Computed values

monoclinic Ag₂PbBr₄ (C2/m, No. 12), ε_biax = +0.75% in the (010) plane by HSE06 hybrid DFT → average volume per atom 34.5 A^3/atom
rhombohedral CsK₂Ag₃Sb₂ (R-3m, No. 166), constrained to the RbK₂Ag₃Sb₂ lattice by DD-RSH-CAM → calculated minimum direct band gap 1.894 eV
Sr5Al (R32), on the lattice of Sr5Mg by HSE12 (remark: doubtful: the average over energy may be far from the value at the Fermi level itself, and can even change the other way) → density of electronic states g(E) within roughly 0.2 eV on either side of the Fermi level 0.938 states/eV per atom
monoclinic KAuO₂ (C2/m, No. 12) by DFT (PBEsol) → reciprocal of the direction-averaged inverse hole effective mass 1.567 mₑ, VRH shear modulus G 18.15 GPa, aggregate Young's modulus Y (VRH) 48.78 GPa, median of the optical transition energies 5.859 eV, Poisson's ratio from the Hill-averaged bulk and shear moduli 0.344
trigonal NaKSeS (P3m1, No. 156) by DFT (PBEsol) → reciprocal of the direction-averaged inverse hole effective mass 1.153 mₑ
hexagonal ZrAs (P6₃mc, No. 186) by DFT (PBEsol) → E_f -0.34 eV per atom
hexagonal NbIrZn (P-6m2, No. 187) by PET-MAD-S 1.6 (machine-learned potential) → average volume per atom 15.2 A^3/atom
cubic RuPdSi (F-43m, No. 216) by DFT (PBEsol) (remark: without LO-TO splitting) → ω_max(Γ) 370 cm-1
orthorhombic CsAg₂F₃ (Immm, No. 71) by r2SCAN+D3(BJ)-ATM+SOC → reciprocal of the direction-averaged inverse hole effective mass 2.061 mₑ
hexagonal IrPtGe (P-62m, No. 189) by HSE06 hybrid DFT → calculated bandgap energy 0.00 eV
tetragonal TaWCo₆ (P4/mmm, No. 123) by MACE-MPA-0 (machine-learned potential) → lowest q = 0 optical phonon frequency ν_opt (minus sign if imaginary) 112.4 cm-1
LaZrN2 (R-3m) by optB86b-vdW → average volume per atom 14.5 A^3/atom